crystal & space group & case & method & result \\
\hline
intermetallic Fe$_3$Ni$_7$(100) surface & C2/m & 12.4 Å slab & r2SCAN & mean density of states in a window of roughly ±0.2 eV centred on E$_F$ 0.693 states/eV per atom; spin polarization near the Fermi level -54.24 %; highest spin moment of any atom 3.362 Bohr magnetons \\
ScAu2Si & Cmcm & (110) surface, 11.1 Å film & LDA & work function φ 4.99 eV \\
intermetallic Ti$_3$Cu$_2$Al$_4$(110) surface & C2/m & 11.2 Å slab & PET-OMAD-S (machine-learned potential) & surface energy σ 1.98 J/m2 \\
chromium silver selenide (Cr$_2$AgSe$_4$) & I4$_1$/amd & - & vdW-DF-C09 & mean density of states in a window of roughly ±0.4 eV centred on E$_F$ 0.398 states/eV per atom; spin polarization near the Fermi level 62.37 %; highest spin moment of any atom 2.778 Bohr magnetons \\
copper selenide (CuSe$_2$) & - & (10-10) thin film, approximately 10 Å thick, with S on the outermost Se sites & HSE06 & work function φ 5.54 eV \\
TiTa5Al2C4 & P3m1 & Ga substituting for Al (next to 6 Al and 6 Ta), 1 in 8 & PET-OMAD-S (machine-learned potential) & substitution energy E$_{sub}$ 0.06 eV \\
niobium molybdenum sulfide (NbMoS$_4$) & - & nanosheet, biaxially strained in-plane by +4% & r²SCAN+rVV10 & mean density of states in a window of roughly ±0.4 eV centred on E$_F$ 0.457 states/eV per atom \\
intermetallic ZrMnZnCu$_3$ & R3m & - & HSEsol & calculated band gap E$_g$ 0.00 eV \\